compound & system & method & remark & result \\
\hline
amorphous In-Ga-O with In:Ga = 1:1 & O atom (bonded to 4 In; 3.15 Å from the defect) at an O vacancy (charge 0; the missing O was bonded to 2 In and 1 Ga; nearest metals Ga at 1.6 Å, In at 2.0 Å, In at 2.3 Å, In at 3.6 Å and In at 3.7 Å) & HSE06 on r2SCAN geometries & such values missed their lab check; a learned potential made the glass & NQCC C_Q for ¹⁷O -1.76 MHz \\
amorphous Ga2O3 & O atom (bonded to 3 Ga at 1.87 to 1.91 Å) (the higher in coupling of 2 such), defect-free, quenched sample 7 & DFT (r2SCAN) & such values missed their lab check; a learned potential made the glass & NQCC C_Q for ¹⁷O 7.03 MHz; η (EFG) 0.18 \\
amorphous In-Zn-O with In:Zn = 2:1 & O atom (bonded to 4 In at 2.07 to 2.33 Å), quenched, defect-free, sample ID 6 & HSE06 on r2SCAN geometries & such values missed their lab check; a learned potential made the glass & NQCC C_Q for ¹⁷O -2.81 MHz \\
amorphous In-Zn-O with In:Zn = 1:1 & O atom (bonded to 2 In and 2 Zn; 3.34 Å from the defect) at an O vacancy holding one H (charge +1; as H on metal; the missing O was bonded to 1 In and 2 Zn; nearest metals Zn at 1.8 Å, In at 2.1 Å, Zn at 2.4 Å, Zn at 3.4 Å and Zn at 3.5 Å) & HSE06 on r2SCAN geometries & such values missed their lab check; a learned potential made the glass; the structure isn't a minimum in HSE06 & NQCC C_Q for ¹⁷O 2.95 MHz \\